## orthorhombic Sc2PtCuGa4 (space group #38)
r2SCAN meta-GGA results
nearest neighbours (Cu–Ga): 2.50 Å
nearest neighbours (Ga–Ga): 2.51 Å
nearest neighbours (Pt–Ga): 2.55 Å
nearest neighbours (Sc–Cu): 2.77 Å
nearest neighbours (Sc–Pt): 2.79 Å